Within GGA-PBE, monoclinic Hf4Zr2C3N3 in C2/m (remark: doubtful: it includes the strain energy of another functional's geometry) is found to have an energy of mixing from Zr2CN and Hf2CN in the C2/m structure of 3.455 meV/atom.